Relaxed structures from a DFT study of the step Ta-O-H* + HfCl4 → Ta-O-HfCl3* + HCl (earlier: TaCl5 binds at O-H and loses Cl as HCl, then H2O replaces the grafted group's Cl with OH, releasing HCl (four times)) on α-cristobalite SiO2(101) with 4.9 single silanols per nm²

They can include metastable forms, forms that only their symmetry keeps from distorting, and reference structures, such as a clean host or a free molecule. Many lattices were held, and may come from another functional. Learned potentials proposed many of the starting structures, and made any amorphous part.

A slab (19 H, 68 O, 32 Si and 1 Ta atoms), relaxed in r2SCAN+rVV10 with the first 40 atoms held:
120
Lattice="12.8567 0 0 -2.0524 12.6918 0 0 0 21" pbc="T T F"
H 7.08 2.814 4.75
H 3.353 5.987 4.75
H -0.375 9.16 4.75
H 8.755 12.333 4.75
H 1.73 0.184 5.224
H 10.859 3.357 5.224
H 7.132 6.53 5.224
H 3.405 9.703 5.224
O 5.86 1.102 6.082
Si 6.589 2.542 6.105
O 2.133 4.275 6.082
Si 2.862 5.715 6.105
O 11.262 7.448 6.082
Si -0.866 8.888 6.105
O 7.535 10.621 6.082
Si 8.264 12.061 6.105
O 9.266 0.518 6.524
O 5.539 3.691 6.524
O 1.812 6.864 6.524
O 10.942 10.037 6.524
Si 2.254 0.294 6.593
O 0 2.816 6.648
Si 11.383 3.467 6.593
O 9.129 5.989 6.648
Si 7.656 6.64 6.593
O 5.402 9.162 6.648
Si 3.929 9.813 6.593
O 1.675 12.335 6.648
O 2.383 1.84 7.04
O 11.512 5.013 7.04
O 7.785 8.186 7.04
O 4.058 11.358 7.04
Si 5.232 0.017 7.095
Si 1.505 3.19 7.095
Si 10.634 6.363 7.095
Si 6.907 9.536 7.095
O 7.806 2.577 7.164
O 4.078 5.75 7.164
O 0.351 8.923 7.164
O 9.48 12.096 7.164
Si 9.108 1.72 7.604
O 10.408 2.678 7.617
Si 5.378 4.89 7.602
O 6.678 5.851 7.616
Si 1.651 8.063 7.602
O 2.953 9.022 7.616
Si 10.782 11.237 7.606
O -0.775 12.196 7.616
O 5.221 0.682 8.562
O 1.522 3.85 8.564
O 10.656 7.018 8.568
O 6.895 10.185 8.576
O 8.942 1.15 9.112
O 5.198 4.296 9.095
O 1.471 7.455 9.089
O 10.605 10.657 9.106
Si 4.545 0.488 10.012
O 0.062 2.217 10.002
Si 0.846 3.636 10.007
O 9.15 5.405 9.986
Si 9.964 6.806 10.004
Si 6.235 9.993 10.032
O 1.705 11.766 10.027
O 5.428 8.588 10.057
O 3.551 1.712 10.346
O -0.177 4.851 10.317
O 8.964 8.036 10.316
O 5.233 11.219 10.365
Si 9.419 1.41 10.642
Si 5.66 4.543 10.628
Si 1.924 7.715 10.623
Si 11.079 10.893 10.642
O 10.878 0.802 10.945
O 7.129 3.939 10.915
O 5.79 6.125 10.931
O 3.388 7.098 10.925
O 2.059 9.292 10.909
O -0.313 10.283 10.924
O 9.527 2.985 10.974
O -1.666 12.466 10.978
O 5.748 0.532 11.093
Si 12.439 1.162 11.145
O 1.999 3.686 11.136
Si 8.673 4.347 11.124
O 11.113 6.816 11.144
Si 4.936 7.475 11.129
O 7.416 10.02 11.137
Si 1.245 10.669 11.136
Si 3.313 2.815 11.522
Si -0.411 5.958 11.479
Si 8.732 9.143 11.479
Si 5.009 12.38 11.469
O 8.349 0.653 11.604
O 4.599 3.805 11.598
O 0.852 6.965 11.579
O 10.009 10.127 11.594
O -0.133 1.815 12.609
O 8.92 5.015 12.592
O 5.181 8.049 12.644
O 1.6 11.251 12.592
H 0.799 1.816 12.887
O 2.935 2.129 12.93
H 9.838 4.988 12.903
O -0.763 5.221 12.89
H 6.108 8.175 12.902
O 8.352 8.396 12.88
O 4.682 11.662 12.91
H 8.747 7.532 13.045
H -0.323 4.385 13.081
H 3.565 1.501 13.379
H 3.978 8.94 13.573
H 5.161 11.899 13.719
O 3.27 9.451 14.012
O 4.564 0.484 14.183
Ta 2.626 11.192 14.245
H 5.172 0.951 14.765
O 1.26 10.795 15.478
O 4.126 11.663 15.464
H 4.523 10.934 15.949
H 0.681 11.443 15.887

A slab (19 H, 68 O, 32 Si and 1 Ta atoms), relaxed in rev-vdW-DF2 with the first 40 atoms held:
120
Lattice="12.8567 0 0 -2.0524 12.6918 0 0 0 21" pbc="T T F"
H 7.08 2.814 4.75
H 3.353 5.987 4.75
H -0.375 9.16 4.75
H 8.755 12.333 4.75
H 1.73 0.184 5.224
H 10.859 3.357 5.224
H 7.132 6.53 5.224
H 3.405 9.703 5.224
O 5.86 1.102 6.082
Si 6.589 2.542 6.105
O 2.133 4.275 6.082
Si 2.862 5.715 6.105
O 11.262 7.448 6.082
Si -0.866 8.888 6.105
O 7.535 10.621 6.082
Si 8.264 12.061 6.105
O 9.266 0.518 6.524
O 5.539 3.691 6.524
O 1.812 6.864 6.524
O 10.942 10.037 6.524
Si 2.254 0.294 6.593
O 0 2.816 6.648
Si 11.383 3.467 6.593
O 9.129 5.989 6.648
Si 7.656 6.64 6.593
O 5.402 9.162 6.648
Si 3.929 9.813 6.593
O 1.675 12.335 6.648
O 2.383 1.84 7.04
O 11.512 5.013 7.04
O 7.785 8.186 7.04
O 4.058 11.358 7.04
Si 5.232 0.017 7.095
Si 1.505 3.19 7.095
Si 10.634 6.363 7.095
Si 6.907 9.536 7.095
O 7.806 2.577 7.164
O 4.078 5.75 7.164
O 0.351 8.923 7.164
O 9.48 12.096 7.164
Si 9.109 1.716 7.626
O 10.418 2.679 7.648
Si 5.379 4.886 7.624
O 6.688 5.851 7.647
Si 1.652 8.058 7.624
O 2.962 9.022 7.648
Si 10.783 11.233 7.628
O -0.765 12.196 7.648
O 5.225 0.689 8.575
O 1.526 3.861 8.575
O 10.661 7.029 8.579
O 6.898 10.194 8.588
O 8.933 1.134 9.142
O 5.184 4.279 9.124
O 1.457 7.436 9.117
O 10.586 10.643 9.135
Si 4.544 0.485 10.035
O 0.081 2.187 10.02
Si 0.845 3.632 10.027
O 9.161 5.381 10
Si 9.962 6.804 10.022
O 5.439 8.566 10.079
Si 6.231 9.993 10.054
O 1.72 11.74 10.051
O -0.209 4.837 10.336
O 8.934 8.027 10.334
O 3.522 1.703 10.369
O 5.203 11.214 10.386
Si 9.44 1.384 10.679
Si 5.678 4.512 10.665
Si 1.94 7.68 10.659
Si 11.094 10.86 10.678
O 7.151 3.874 10.931
O 3.408 7.029 10.941
O -0.294 10.211 10.927
O 10.901 0.74 10.967
O 9.585 2.965 11.026
O 5.847 6.102 10.981
O 2.115 9.264 10.961
O -1.61 12.438 11.036
O 5.746 0.557 11.137
Si 12.465 1.135 11.185
O 2 3.713 11.171
Si 8.695 4.322 11.159
O 11.111 6.838 11.181
Si 4.957 7.446 11.168
O 7.414 10.047 11.175
Si 1.263 10.636 11.173
Si -0.423 5.944 11.521
Si 8.719 9.132 11.52
Si 5.003 12.375 11.514
Si 3.303 2.808 11.566
O 0.866 6.936 11.637
O 8.364 0.637 11.662
O 4.616 3.781 11.658
O 10.023 10.099 11.654
O 8.922 5.013 12.636
O 1.586 11.226 12.646
O -0.124 1.81 12.658
O 5.18 8.031 12.697
H 0.82 1.811 12.942
O -0.804 5.196 12.935
O 8.308 8.372 12.924
O 2.896 2.116 12.978
H 9.849 4.981 12.957
H 6.118 8.163 12.959
O 4.668 11.644 12.962
H -0.383 4.334 13.112
H 8.692 7.489 13.079
H 3.533 1.486 13.445
H 3.976 8.909 13.645
H 5.141 11.896 13.783
O 3.262 9.425 14.095
O 4.525 0.474 14.256
Ta 2.603 11.171 14.315
H 5.133 0.953 14.846
O 4.12 11.666 15.525
O 1.233 10.764 15.556
H 4.533 10.939 16.02
H 0.636 11.41 15.965

A slab (19 H, 68 O, 32 Si and 1 Ta atoms), relaxed in PBEsol with the first 40 atoms held:
120
Lattice="12.8567 0 0 -2.0524 12.6918 0 0 0 21" pbc="T T F"
H 7.08 2.814 4.75
H 3.353 5.987 4.75
H -0.375 9.16 4.75
H 8.755 12.333 4.75
H 1.73 0.184 5.224
H 10.859 3.357 5.224
H 7.132 6.53 5.224
H 3.405 9.703 5.224
O 5.86 1.102 6.082
Si 6.589 2.542 6.105
O 2.133 4.275 6.082
Si 2.862 5.715 6.105
O 11.262 7.448 6.082
Si -0.866 8.888 6.105
O 7.535 10.621 6.082
Si 8.264 12.061 6.105
O 9.266 0.518 6.524
O 5.539 3.691 6.524
O 1.812 6.864 6.524
O 10.942 10.037 6.524
Si 2.254 0.294 6.593
O 0 2.816 6.648
Si 11.383 3.467 6.593
O 9.129 5.989 6.648
Si 7.656 6.64 6.593
O 5.402 9.162 6.648
Si 3.929 9.813 6.593
O 1.675 12.335 6.648
O 2.383 1.84 7.04
O 11.512 5.013 7.04
O 7.785 8.186 7.04
O 4.058 11.358 7.04
Si 5.232 0.017 7.095
Si 1.505 3.19 7.095
Si 10.634 6.363 7.095
Si 6.907 9.536 7.095
O 7.806 2.577 7.164
O 4.078 5.75 7.164
O 0.351 8.923 7.164
O 9.48 12.096 7.164
Si 9.112 1.719 7.622
O 10.416 2.68 7.635
Si 5.381 4.889 7.62
O 6.685 5.853 7.635
Si 1.653 8.059 7.618
O 2.959 9.023 7.637
Si 10.784 11.235 7.624
O -0.766 12.195 7.636
O 5.214 0.668 8.578
O 1.529 3.854 8.572
O 10.665 7.024 8.575
O 6.884 10.177 8.591
O 8.957 1.167 9.149
O 5.207 4.305 9.128
O 1.47 7.446 9.113
O 10.594 10.673 9.14
Si 4.55 0.496 10.046
O 0.086 2.188 10.013
Si 0.849 3.627 10.02
O 9.129 5.406 9.983
Si 9.956 6.808 10.01
O 5.394 8.606 10.11
Si 6.224 10.005 10.061
O 1.712 11.766 10.113
O -0.206 4.83 10.316
O 8.948 8.043 10.309
O 3.542 1.726 10.36
O 5.233 11.25 10.393
Si 9.429 1.438 10.691
Si 5.657 4.555 10.677
Si 1.908 7.694 10.665
Si 11.063 10.888 10.692
O 10.89 0.828 11.026
O 9.543 3.016 11.038
O 7.129 3.951 10.996
O 5.795 6.143 10.991
O 3.374 7.077 10.996
O 2.052 9.275 10.966
O -0.325 10.265 10.968
O 5.762 0.587 11.124
O -1.668 12.458 11.072
Si 12.462 1.181 11.21
O 1.999 3.717 11.161
Si 8.678 4.382 11.174
O 11.1 6.822 11.166
Si 4.922 7.489 11.199
O 7.41 10.035 11.172
Si 1.234 10.654 11.207
Si -0.438 5.926 11.499
Si 8.712 9.122 11.508
Si 5.013 12.406 11.517
Si 3.302 2.818 11.558
O 0.835 6.93 11.623
O 8.36 0.681 11.663
O 4.596 3.809 11.653
O 10 10.104 11.652
O 8.965 5.101 12.623
O -0.067 1.884 12.653
O 5.181 8.064 12.725
O 1.574 11.189 12.696
H 0.894 1.889 12.896
H 9.912 5.075 12.893
O -0.83 5.161 12.899
O 8.301 8.33 12.889
O 2.889 2.117 12.959
H -0.456 4.265 13.025
H 8.638 7.414 12.979
H 6.132 8.191 12.951
O 4.668 11.68 12.951
H 3.522 1.463 13.43
H 4.071 8.955 13.659
H 5.024 11.976 13.831
O 3.375 9.493 14.129
O 4.467 0.495 14.206
Ta 2.646 11.2 14.306
H 5.077 0.984 14.787
O 4.188 11.841 15.425
O 1.369 10.784 15.626
H 4.631 11.162 15.961
H 0.746 11.419 16.015

A slab (3 Cl, 18 H, 1 Hf, 68 O, 32 Si and 1 Ta atoms), relaxed in r2SCAN+rVV10 with the first 40 atoms held:
123
Lattice="12.8567 0 0 -2.0524 12.6918 0 0 0 22" pbc="T T F"
H 7.08 2.814 4.75
H 3.353 5.987 4.75
H -0.375 9.16 4.75
H 8.755 12.333 4.75
H 1.73 0.184 5.224
H 10.859 3.357 5.224
H 7.132 6.53 5.224
H 3.405 9.703 5.224
O 5.86 1.102 6.082
Si 6.589 2.542 6.105
O 2.133 4.275 6.082
Si 2.862 5.715 6.105
O 11.262 7.448 6.082
Si -0.866 8.888 6.105
O 7.535 10.621 6.082
Si 8.264 12.061 6.105
O 9.266 0.518 6.524
O 5.539 3.691 6.524
O 1.812 6.864 6.524
O 10.942 10.037 6.524
Si 2.254 0.294 6.593
O 0 2.816 6.648
Si 11.383 3.467 6.593
O 9.129 5.989 6.648
Si 7.656 6.64 6.593
O 5.402 9.162 6.648
Si 3.929 9.813 6.593
O 1.675 12.335 6.648
O 2.383 1.84 7.04
O 11.512 5.013 7.04
O 7.785 8.186 7.04
O 4.058 11.358 7.04
Si 5.232 0.017 7.095
Si 1.505 3.19 7.095
Si 10.634 6.363 7.095
Si 6.907 9.536 7.095
O 7.806 2.577 7.164
O 4.078 5.75 7.164
O 0.351 8.923 7.164
O 9.48 12.096 7.164
Si 9.109 1.724 7.597
O 10.41 2.679 7.616
Si 5.373 4.892 7.598
O 6.68 5.844 7.618
Si 1.652 8.061 7.597
O 2.952 9.023 7.617
Si 10.778 11.237 7.604
O -0.772 12.188 7.618
O 5.262 0.646 8.583
O 1.541 3.837 8.572
O 10.681 6.981 8.584
O 6.902 10.178 8.584
O 8.941 1.153 9.097
O 5.13 4.31 9.082
O 1.478 7.436 9.074
O 10.556 10.664 9.099
Si 4.605 0.401 10.034
O 0.185 2.118 9.992
Si 0.921 3.562 10.035
O 9.255 5.32 10.035
Si 10.058 6.723 10.048
O 5.552 8.459 10.025
O 1.759 11.684 10.006
Si 6.3 9.895 10.052
O 3.611 1.607 10.402
O -0.125 4.738 10.402
O 9.037 7.933 10.376
O 5.251 11.05 10.487
Si 9.477 1.352 10.613
Si 5.696 4.463 10.588
Si 1.984 7.657 10.595
Si 11.095 10.83 10.618
O 7.165 3.805 10.668
O 10.948 0.737 10.822
O 3.457 7.033 10.834
O -0.296 10.166 10.756
O 2.123 9.234 10.905
O 5.857 6.024 10.995
O -1.604 12.383 11.028
O 5.786 0.387 11.148
Si 12.494 1.088 11.123
O 9.552 2.903 11.051
O 2.091 3.598 11.147
Si 8.66 4.251 11.092
Si 5.001 7.383 11.105
O 7.488 9.928 11.148
Si 1.236 10.57 11.057
O 11.219 6.727 11.17
O 8.45 0.52 11.543
Si -0.302 5.88 11.547
Si 8.801 9.054 11.517
Si 5.086 12.295 11.503
Si 3.396 2.735 11.557
O 4.688 3.71 11.595
O 0.942 6.918 11.573
O 10.074 10.049 11.605
O 8.73 4.981 12.546
O -0.193 1.77 12.588
O 5.167 8.022 12.612
O 1.428 11.145 12.556
H 6.077 8.073 12.942
O 8.431 8.337 12.933
H 0.701 1.784 12.96
O 3.044 2.072 12.985
O -0.426 5.229 13.018
H -0.636 4.292 13.081
H 8.82 7.469 13.094
O 4.847 11.762 13.063
H 8.424 4.448 13.291
H 3.665 1.464 13.431
H 3.868 8.901 13.47
H 5.655 11.409 13.48
Cl 7.007 2.452 13.818
O 3.101 9.361 13.868
Ta 2.308 11.009 14.246
O 4.694 0.197 14.312
Hf 6.48 0.547 15.152
O 0.871 10.691 15.395
Cl 6.656 12.331 15.394
H 0.42 9.867 15.601
O 3.825 11.244 15.658
H 4.434 10.546 15.917
Cl 6.012 1.553 17.186

A slab (3 Cl, 18 H, 1 Hf, 68 O, 32 Si and 1 Ta atoms), relaxed in rev-vdW-DF2 with the first 40 atoms held:
123
Lattice="12.8567 0 0 -2.0524 12.6918 0 0 0 22" pbc="T T F"
H 7.08 2.814 4.75
H 3.353 5.987 4.75
H -0.375 9.16 4.75
H 8.755 12.333 4.75
H 1.73 0.184 5.224
H 10.859 3.357 5.224
H 7.132 6.53 5.224
H 3.405 9.703 5.224
O 5.86 1.102 6.082
Si 6.589 2.542 6.105
O 2.133 4.275 6.082
Si 2.862 5.715 6.105
O 11.262 7.448 6.082
Si -0.866 8.888 6.105
O 7.535 10.621 6.082
Si 8.264 12.061 6.105
O 9.266 0.518 6.524
O 5.539 3.691 6.524
O 1.812 6.864 6.524
O 10.942 10.037 6.524
Si 2.254 0.294 6.593
O 0 2.816 6.648
Si 11.383 3.467 6.593
O 9.129 5.989 6.648
Si 7.656 6.64 6.593
O 5.402 9.162 6.648
Si 3.929 9.813 6.593
O 1.675 12.335 6.648
O 2.383 1.84 7.04
O 11.512 5.013 7.04
O 7.785 8.186 7.04
O 4.058 11.358 7.04
Si 5.232 0.017 7.095
Si 1.505 3.19 7.095
Si 10.634 6.363 7.095
Si 6.907 9.536 7.095
O 7.806 2.577 7.164
O 4.078 5.75 7.164
O 0.351 8.923 7.164
O 9.48 12.096 7.164
Si 9.111 1.719 7.619
O 10.419 2.68 7.648
Si 5.374 4.887 7.62
O 6.69 5.845 7.649
Si 1.653 8.056 7.619
O 2.961 9.024 7.649
Si 10.779 11.233 7.626
O -0.762 12.189 7.649
O 5.264 0.657 8.595
O 1.542 3.847 8.584
O 10.686 6.993 8.595
O 6.903 10.186 8.596
O 8.931 1.133 9.127
O 5.116 4.291 9.11
O 1.463 7.417 9.102
O 10.543 10.649 9.129
O 0.184 2.106 10.014
O 9.247 5.314 10.047
O 5.546 8.45 10.05
O 1.755 11.67 10.017
Si 4.592 0.406 10.051
Si 0.911 3.568 10.054
Si 10.048 6.733 10.064
Si 6.286 9.904 10.071
O 3.572 1.61 10.415
O -0.159 4.743 10.415
O 9.004 7.943 10.384
O 5.215 11.062 10.494
Si 5.704 4.438 10.624
Si 1.989 7.633 10.632
Si 9.486 1.334 10.65
O 7.176 3.752 10.693
Si 11.103 10.807 10.657
O -0.286 10.112 10.784
O 10.957 0.686 10.858
O 3.463 6.976 10.864
O 2.166 9.219 10.945
O 5.897 6.008 11.034
O 9.597 2.896 11.09
Si 8.671 4.237 11.125
Si 5.01 7.363 11.145
Si 1.249 10.552 11.09
O -1.56 12.368 11.075
O 5.766 0.416 11.193
Si 12.508 1.07 11.165
O 2.079 3.629 11.186
O 11.2 6.754 11.213
O 7.472 9.962 11.189
Si 5.066 12.298 11.546
O 8.446 0.522 11.604
Si 3.376 2.733 11.598
Si -0.324 5.875 11.59
O 0.938 6.91 11.633
Si 8.779 9.055 11.556
O 4.694 3.694 11.655
O 10.075 10.038 11.667
O -0.186 1.765 12.642
O 8.727 4.981 12.588
O 1.435 11.141 12.598
O 5.165 8.007 12.666
H 0.719 1.762 13.019
O 3 2.058 13.03
H 6.088 8.072 12.993
O 8.379 8.314 12.969
H -0.624 4.245 13.111
O -0.471 5.205 13.065
H 8.765 7.429 13.12
O 4.819 11.744 13.109
H 8.424 4.435 13.339
H 3.627 1.447 13.49
H 3.863 8.873 13.535
H 5.646 11.428 13.548
Cl 7.001 2.471 13.938
O 3.09 9.338 13.943
Ta 2.292 10.997 14.31
O 4.668 0.2 14.394
Hf 6.454 0.553 15.253
O 0.827 10.681 15.442
Cl 6.634 12.306 15.444
H 0.368 9.849 15.646
O 3.801 11.233 15.744
H 4.422 10.529 15.995
Cl 5.995 1.543 17.305

A slab (3 Cl, 18 H, 1 Hf, 68 O, 32 Si and 1 Ta atoms), relaxed in PBEsol with the first 40 atoms held:
123
Lattice="12.8567 0 0 -2.0524 12.6918 0 0 0 22" pbc="T T F"
H 7.08 2.814 4.75
H 3.353 5.987 4.75
H -0.375 9.16 4.75
H 8.755 12.333 4.75
H 1.73 0.184 5.224
H 10.859 3.357 5.224
H 7.132 6.53 5.224
H 3.405 9.703 5.224
O 5.86 1.102 6.082
Si 6.589 2.542 6.105
O 2.133 4.275 6.082
Si 2.862 5.715 6.105
O 11.262 7.448 6.082
Si -0.866 8.888 6.105
O 7.535 10.621 6.082
Si 8.264 12.061 6.105
O 9.266 0.518 6.524
O 5.539 3.691 6.524
O 1.812 6.864 6.524
O 10.942 10.037 6.524
Si 2.254 0.294 6.593
O 0 2.816 6.648
Si 11.383 3.467 6.593
O 9.129 5.989 6.648
Si 7.656 6.64 6.593
O 5.402 9.162 6.648
Si 3.929 9.813 6.593
O 1.675 12.335 6.648
O 2.383 1.84 7.04
O 11.512 5.013 7.04
O 7.785 8.186 7.04
O 4.058 11.358 7.04
Si 5.232 0.017 7.095
Si 1.505 3.19 7.095
Si 10.634 6.363 7.095
Si 6.907 9.536 7.095
O 7.806 2.577 7.164
O 4.078 5.75 7.164
O 0.351 8.923 7.164
O 9.48 12.096 7.164
Si 9.113 1.722 7.617
O 10.417 2.682 7.636
Si 5.374 4.89 7.613
O 6.687 5.844 7.637
Si 1.655 8.06 7.612
O 2.959 9.025 7.637
Si 10.781 11.235 7.623
O -0.765 12.189 7.637
O 5.256 0.648 8.592
O 1.546 3.834 8.583
O 10.689 6.973 8.598
O 6.887 10.176 8.597
O 8.956 1.17 9.138
O 5.115 4.317 9.108
O 1.476 7.435 9.099
O 10.566 10.671 9.135
Si 4.588 0.41 10.048
O 0.161 2.113 10.006
Si 0.905 3.562 10.046
O 1.737 11.686 10.028
O 9.211 5.338 10.06
Si 10.048 6.729 10.065
O 5.52 8.477 10.074
Si 6.284 9.914 10.079
O 3.58 1.621 10.407
O -0.149 4.749 10.391
O 9.031 7.96 10.365
O 5.24 11.085 10.515
Si 5.669 4.471 10.629
Si 1.964 7.656 10.636
Si 9.463 1.389 10.674
O 7.138 3.794 10.721
Si 11.082 10.838 10.675
O 10.932 0.77 10.939
O 3.437 7.022 10.906
O -0.304 10.174 10.853
O 5.848 6.035 11.048
O 2.12 9.236 10.958
O 9.544 2.944 11.122
Si 8.626 4.284 11.148
Si 1.24 10.585 11.118
O -1.62 12.394 11.099
O 5.761 0.419 11.177
Si 12.495 1.117 11.192
O 2.062 3.614 11.183
O 11.191 6.727 11.216
Si 4.983 7.397 11.169
O 7.479 9.956 11.177
Si 8.779 9.049 11.543
O 8.419 0.569 11.612
Si 3.366 2.731 11.589
O 4.66 3.717 11.648
Si -0.327 5.86 11.576
O 0.914 6.916 11.617
Si 5.061 12.32 11.557
O 10.057 10.049 11.667
O -0.114 1.831 12.643
O 8.669 5.045 12.599
O 1.497 11.173 12.612
O 5.169 8.033 12.688
O 8.37 8.282 12.935
H 0.817 1.82 12.961
O 2.988 2.053 13.015
O -0.468 5.167 13.035
H 8.689 7.359 13.02
H 6.107 8.126 12.97
H -0.497 4.192 13.059
O 4.791 11.799 13.118
H 8.341 4.502 13.345
H 3.617 1.445 13.489
H 3.989 8.937 13.525
H 5.615 11.644 13.652
Cl 6.955 2.619 14.015
O 3.238 9.438 13.953
Ta 2.396 11.061 14.295
O 4.652 0.291 14.401
Hf 6.375 0.712 15.304
O 0.959 10.669 15.422
Cl 6.566 12.494 15.423
H 0.567 9.806 15.634
O 3.834 11.376 15.77
H 4.516 10.724 16.006
Cl 5.882 1.667 17.349
